First-principles data

Be$_{5}$Ti (P6/mmm) (in the unit cell of Be$_{5}$Hf) was studied in PBEsol, where its c-axis resistivity scaling figure of merit (ρ$_{0λ}$) equals 19.71 10⁻¹⁶ Ω m².
ZrTiPd (P4/mmm) was studied in r²SCAN, where its c-axis resistivity scaling figure of merit (ρ$_{0λ}$) equals 19.89 10⁻¹⁶ Ω m².
PdCd$_{2}$ (I4/mcm) (in the unit cell of PdIn$_{2}$) was studied in PBEsol, where its c-axis resistivity scaling figure of merit (ρ$_{0λ}$) equals 22.53 10⁻¹⁶ Ω m².
Ti$_{2}$As$_{3}$S (P4mm) was studied in PBEsol, where its c-axis resistivity scaling figure of merit (ρ$_{0λ}$) equals 112.9 10⁻¹⁶ Ω m², its Hill-averaged Poisson ratio equals 0.296, its longitudinal wave velocity of the polycrystalline aggregate equals 5.769 km s⁻¹, its transverse sound velocity v$_{t}$ of the polycrystalline aggregate equals 3.106 km s⁻¹ and its θ$_{D}$ from the mean sound velocity equals 407.4 K.
Within r²SCAN, Ta2Au2In (I4/mmm) (on the lattice of Ta2Rh2In) is found to have a c-axis resistivity scaling figure of merit (ρ$_{0λ}$) of 15.98 10⁻¹⁶ Ω m².
Within r²SCAN, Pt$_{5}$Au (P4/mmm) is found to have a c-axis resistivity scaling figure of merit (ρ$_{0λ}$) of 9.456 10⁻¹⁶ Ω m².
CaCu$_{2}$Zn$_{2}$B (P4/mmm) was studied in r²SCAN, where its c-axis resistivity scaling figure of merit (ρ$_{0λ}$) equals 33.91 10⁻¹⁶ Ω m².
Within r²SCAN, SrCu$_{2}$GeSi (I4mm) is found to have a c-axis resistivity scaling figure of merit (ρ$_{0λ}$) of 10.32 10⁻¹⁶ Ω m².
Within r²SCAN, Mg5Co (P4/mmm) is found to have a c-axis resistivity scaling figure of merit (ρ$_{0λ}$) of 11.26 10⁻¹⁶ Ω m².
Within PBEsol, NbTiB$_{4}$ (P6/mmm) is found to have a c-axis resistivity scaling figure of merit (ρ$_{0λ}$) of 8.806 10⁻¹⁶ Ω m².
SrMgZn$_{2}$Ge$_{2}$ (P$\bar{3}$m1) was studied in r²SCAN, where its c-axis resistivity scaling figure of merit (ρ$_{0λ}$) equals 182.4 10⁻¹⁶ Ω m².
BaAg3Ga (I4mm) was studied in PBEsol, where its c-axis resistivity scaling figure of merit (ρ$_{0λ}$) equals 23.68 10⁻¹⁶ Ω m².
HfPdNi$_{2}$Ge$_{2}$ (P4mm) ((001) in-plane biaxial strain of +3%) was studied in PBEsol, where its c-axis resistivity scaling figure of merit (ρ$_{0λ}$) equals 12.06 10⁻¹⁶ Ω m², its energy difference ΔE with respect to the unstrained lattice equals 9.812 meV atom⁻¹ and its mean biaxial stress (tension positive) equals 3.631 GPa.
Y$_{2}$Rh$_{3}$Al (R$\bar{3}$m) was studied in r²SCAN, where its c-axis resistivity scaling figure of merit (ρ$_{0λ}$) equals 11.00 10⁻¹⁶ Ω m².
Within PBEsol, Y$_{2}$Ni$_{2}$Te (P$\bar{6}$m2) is found to have a c-axis resistivity scaling figure of merit (ρ$_{0λ}$) of 25.95 10⁻¹⁶ Ω m², a Hill-averaged Poisson ratio of 0.351, a longitudinal wave velocity of the polycrystalline aggregate of 4.344 km s⁻¹, a transverse sound velocity v$_{t}$ of the polycrystalline aggregate of 2.082 km s⁻¹ and a θ$_{D}$ from the mean sound velocity of 250.8 K.
CaRhSn$_{3}$ (I4mm) was studied in r²SCAN, where its c-axis resistivity scaling figure of merit (ρ$_{0λ}$) equals 16.05 10⁻¹⁶ Ω m².
Ni$_{3}$GaSi$_{2}$ (P6/mmm) was studied in r²SCAN, where its c-axis resistivity scaling figure of merit (ρ$_{0λ}$) equals 8.026 10⁻¹⁶ Ω m².
Within PBEsol, In$_{2}$AuSn$_{2}$ (P3m1) is found to have a c-axis resistivity scaling figure of merit (ρ$_{0λ}$) of 10.81 10⁻¹⁶ Ω m².
Within r²SCAN, Hf4CoP (I422) is found to have a c-axis resistivity scaling figure of merit (ρ$_{0λ}$) of 16.72 10⁻¹⁶ Ω m².
Within PBEsol, LaCu2Ge2 (I4/mmm) is found to have a c-axis resistivity scaling figure of merit (ρ$_{0λ}$) of 13.03 10⁻¹⁶ Ω m².
Ta$_{2}$WTi$_{2}$ (I4mm) was studied in r²SCAN, where its c-axis resistivity scaling figure of merit (ρ$_{0λ}$) equals 10.82 10⁻¹⁶ Ω m².
Within r²SCAN, LaPt2Al2 (P4/mmm) is found to have a c-axis resistivity scaling figure of merit (ρ$_{0λ}$) of 23.11 10⁻¹⁶ Ω m².
Within r²SCAN, LaZnGa (P6$_{3}$/mmc) is found to have a c-axis resistivity scaling figure of merit (ρ$_{0λ}$) of 35.71 10⁻¹⁶ Ω m².
Within PBEsol, W2AlSi3 (P4mm) is found to have a c-axis resistivity scaling figure of merit (ρ$_{0λ}$) of 48.27 10⁻¹⁶ Ω m².